Calculated properties

TiMoSi3C5 (space group P3m1), +1% biaxial strain in the (0001) plane; vdW-DF3-opt2; DOS near E_F (about ±0.2 eV): 0.332 states/eV per atom; strain-induced change in total energy: 3.036 meV/atom; average in-plane stress (tensile positive): 4.332 GPa
intermetallic Pd₂CuZn (space group C2/m); DFT (PBEsol) (remark: without LO-TO splitting); ω_max(Γ): 250 cm-1